* Fe5AlSi4 (space group P4/mmm), (101) surface, 5.4 Å film: DFT-PBEsol avg. NN distance r$_{NN}$ 2.330 angstrom, z$_{max}$ − z$_{min}$ of the slab's atomic positions 4.907 angstrom, minimum nearest-neighbour distance 2.270 angstrom
* CaRh2GaSi (space group I4mm), (100) surface, 6.2 Å film: DFT-r2SCAN avg. NN distance r$_{NN}$ 2.496 angstrom, z$_{max}$ − z$_{min}$ of the slab's atomic positions 4.344 angstrom, minimum nearest-neighbour distance 2.271 angstrom
* MoSSe$_{3}$W (space group P2$_{1}$/m), 2D sheet, 4 ML: HSE06+D3 avg. NN distance r$_{NN}$ 2.446 angstrom, distance between the outermost atomic planes 22.82 angstrom, mean spacing of neighbouring layers 6.498 angstrom
* Mg2C3 (space group C2/m), (010) surface, 7.0 Å film: DFT-HSE06 avg. NN distance r$_{NN}$ 1.684 angstrom, z$_{max}$ − z$_{min}$ of the slab's atomic positions 4.837 angstrom, minimum nearest-neighbour distance 1.320 angstrom
* Ag$_{9}$Cu(101) surface (space group P4/m), film thickness 10.1 Å: DFT-r2SCAN avg. NN distance r$_{NN}$ 2.767 angstrom, z$_{max}$ − z$_{min}$ of the slab's atomic positions 9.302 angstrom, minimum nearest-neighbour distance 2.707 angstrom
* Mo$_{2}$N$_{4}$TiV(11$\bar{2}$0) surface (space group P$\bar{6}$m2), film thickness 5.6 Å: DFT-r2SCAN avg. NN distance r$_{NN}$ 1.977 angstrom, z$_{max}$ − z$_{min}$ of the slab's atomic positions 4.194 angstrom, minimum nearest-neighbour distance 1.877 angstrom
* Y4Zr3O12 (space group R-3), (0001) surface, 8.8 Å film: DFT-HSE06 avg. NN distance r$_{NN}$ 2.078 angstrom, z$_{max}$ − z$_{min}$ of the slab's atomic positions 6.876 angstrom, minimum nearest-neighbour distance 2.002 angstrom
* MgO$_{3}$Zn$_{2}$, slab model of the (10$\bar{1}$0) surface, approx. thickness: 10 Å, orientation: {211} (parent cubic basis), substitution: Sn for outermost Zn: DFT-PBEsol avg. NN distance r$_{NN}$ 2.017 angstrom, distance between the outermost atomic planes 9.947 angstrom, substituent–host nearest-neighbor distance in the film 2.115 angstrom
* In$_{3}$ScSe$_{6}$Y$_{2}$(010) surface (space group C2/m), film thickness 6.0 Å: DFT-HSE06 avg. NN distance r$_{NN}$ 2.865 angstrom, z$_{max}$ − z$_{min}$ of the slab's atomic positions 4.324 angstrom, minimum nearest-neighbour distance 2.712 angstrom
* MnAuAg (space group I4mm), (100) surface, 6.6 Å film: DFT-PBEsol avg. NN distance r$_{NN}$ 2.671 angstrom, z$_{max}$ − z$_{min}$ of the slab's atomic positions 5.019 angstrom, minimum nearest-neighbour distance 2.627 angstrom
* As$_{2}$La$_{3}$P(001) surface (space group Immm), film thickness 6.4 Å: DFT-r2SCAN avg. NN distance r$_{NN}$ 3.007 angstrom, z$_{max}$ − z$_{min}$ of the slab's atomic positions 4.313 angstrom, minimum nearest-neighbour distance 2.951 angstrom
* N$_{2}$Ti$_{2}$WZr(010) surface (space group Amm2), film thickness 6.9 Å: DFT-r2SCAN avg. NN distance r$_{NN}$ 2.093 angstrom, z$_{max}$ − z$_{min}$ of the slab's atomic positions 5.983 angstrom, minimum nearest-neighbour distance 2.007 angstrom
* AlCuHfRh(110) surface (space group F$\bar{4}$3m), film thickness 4.4 Å: DFT-r2SCAN avg. NN distance r$_{NN}$ 2.530 angstrom, z$_{max}$ − z$_{min}$ of the slab's atomic positions 2.409 angstrom, minimum nearest-neighbour distance 2.509 angstrom
* Al$_{2}$CaZn$_{4}$(101) surface (space group I4/mmm), film thickness 4.1 Å: DFT-r2SCAN avg. NN distance r$_{NN}$ 2.648 angstrom, z$_{max}$ − z$_{min}$ of the slab's atomic positions 2.479 angstrom, minimum nearest-neighbour distance 2.513 angstrom
* AlCu$_{3}$Nb$_{2}$(10$\bar{1}$0) surface (space group P6$_{3}$/mmc), film thickness 8.5 Å: DFT-r2SCAN avg. NN distance r$_{NN}$ 2.478 angstrom, z$_{max}$ − z$_{min}$ of the slab's atomic positions 7.165 angstrom, minimum nearest-neighbour distance 2.363 angstrom
* Cu$_{4}$PdPt$_{5}$(110) surface (space group P4/mmm), film thickness 3.9 Å: DFT-r2SCAN avg. NN distance r$_{NN}$ 2.611 angstrom, z$_{max}$ − z$_{min}$ of the slab's atomic positions 2.029 angstrom, minimum nearest-neighbour distance 2.589 angstrom
* Cu$_{2}$S$_{5}$Sr$_{2}$U(010) surface (space group C2/m), film thickness 5.9 Å: DFT-PBEsol avg. NN distance r$_{NN}$ 2.416 angstrom, z$_{max}$ − z$_{min}$ of the slab's atomic positions 4.397 angstrom, minimum nearest-neighbour distance 2.143 angstrom
* Co$_{2}$Se$_{3}$(0001) surface (space group R$\bar{3}$c), film thickness 10.3 Å: DFT-PBEsol avg. NN distance r$_{NN}$ 2.261 angstrom, z$_{max}$ − z$_{min}$ of the slab's atomic positions 8.886 angstrom, minimum nearest-neighbour distance 2.186 angstrom
* F$_{2}$ORe (space group C2/m), 2D sheet, 1L: r2SCAN+rVV10 avg. NN distance r$_{NN}$ 1.878 angstrom, distance between the outermost atomic planes 4.556 angstrom, unit-cell edge length a 3.709 angstrom, unit-cell edge length b 5.442 angstrom
* cubic V₂MoCr (space group Fm3̄m), (110)-oriented surface, film 12.6 angstroms in thickness: DFT-r2SCAN avg. NN distance r$_{NN}$ 2.522 angstrom, z$_{max}$ − z$_{min}$ of the slab's atomic positions 10.59 angstrom, minimum nearest-neighbour distance 2.470 angstrom
* CoIr$_{3}$(11$\bar{2}$0) surface (space group P$\bar{6}$m2), film thickness 6.7 Å: DFT-PBEsol avg. NN distance r$_{NN}$ 2.505 angstrom, z$_{max}$ − z$_{min}$ of the slab's atomic positions 5.173 angstrom, minimum nearest-neighbour distance 2.422 angstrom
* Zr2PtGe (space group P21/m), (010) surface, 7.8 Å film: DFT-r2SCAN avg. NN distance r$_{NN}$ 2.647 angstrom, z$_{max}$ − z$_{min}$ of the slab's atomic positions 6.150 angstrom, minimum nearest-neighbour distance 2.624 angstrom
* Rb2RuCl5Br (space group I4mm), (100) surface, 14.1 Å film: DFT-r2SCAN avg. NN distance r$_{NN}$ 2.599 angstrom, z$_{max}$ − z$_{min}$ of the slab's atomic positions 13.90 angstrom, minimum nearest-neighbour distance 2.311 angstrom
* D019 Ti3Sn (space group P63/mmc), (10-11) surface, 3.4 Å film: DFT-r2SCAN avg. NN distance r$_{NN}$ 2.645 angstrom, z$_{max}$ − z$_{min}$ of the slab's atomic positions 2.376 angstrom, minimum nearest-neighbour distance 2.442 angstrom